Computed values

Formula & Symmetry & System & Theory & Result \\
\hline
RbSiF5(0 0 1) surface & P2_1/c, No. 14 & - & r²SCAN+rVV10 & VBM depth below vacuum 8.36 eV \\
rhenium manganese boride (Re7MnB16) & P-6m2, No. 187 & (10-10) surface & r²SCAN & γ_surf 3.28 J/m^2 \\
Ca3AgAlAs2Se2 & P2/m, No. 10 & - & HSE06 & heat of formation -1.39 eV atom⁻¹ \\
cesium bismuth telluride (CsBiTe2) & P-3m1, No. 164 & elements: metals & r²SCAN+rVV10 & formation energy of the most stable exchange antisite pair 1.80 eV \\